Simulation summary

When MgSe (phase not stated) is measured, the formation enthalpy is -65.2 kcal/mol (298 K). According to r2SCAN+rVV10, zinc-blende magnesium selenide has a formation energy of -1.5 eV/atom.
According to DFT-r2SCAN, C$_{16}$Ta$_8$WZr$_7$ (P$\bar{1}$) has a formation energy of -0.8 eV/atom.
According to DFT-r2SCAN, C$_3$Pb$_2$Zr$_5$ (R$\bar{3}$m) has a formation energy of -0.9 eV/atom.
At the DFT-r2SCAN level, AlMn$_2$Rh$_3$ (Cmmm) shows a formation energy of -0.7 eV/atom.
According to DFT-r2SCAN, Se$_4$SiZn$_2$ (I$\bar{4}$) has a formation energy of -0.7 eV/atom.
At the DFT-r2SCAN level, Cu5Ag3 (P4/mmm) shows a formation energy of 0.1 eV/atom.
According to r2SCAN+rVV10, Bi$_2$In$_4$S$_9$ (P2$_1$/m) has a formation energy of -0.7 eV/atom.
Measurements on ThTi2O6 (C2/m) find a formation enthalpy of -3095 kJ/mol, or -3.5642 eV/atom (monoclinic (thorutite), 298 K). According to r2SCAN+rVV10, ThTi2O6 (C2/m) has a formation energy of -3.7 eV/atom.
According to DFT-PBEsol, ScNi12B6 (Cmc21) has a formation energy of -0.4 eV/atom.
According to r2SCAN+rVV10, BiInTe (Pnma) has a formation energy of -0.3 eV/atom.
At the optB86b-vdW level, PtSe$_3$Y$_4$ (Cmcm) shows a formation energy of -1.7 eV/atom.
According to DFT-r2SCAN, Bi$_5$CoFe$_4$O$_{15}$ (R3c) has a formation energy of -1.4 eV/atom.
According to DFT-r2SCAN, Cs$_2$NaO$_4$V (P2$_1$/m) has a formation energy of -2.4 eV/atom.
According to DFT-r2SCAN, Ag$_2$BiCsS$_3$ (P2$_1$/c) has a formation energy of -0.6 eV/atom.
According to DFT-HSE06, CdMgO$_6$Ti$_2$ (R3) has a formation energy of -2.7 eV/atom.
According to r2SCAN+rVV10, PdSe$_{16}$W$_7$ (P1) has a formation energy of -0.5 eV/atom.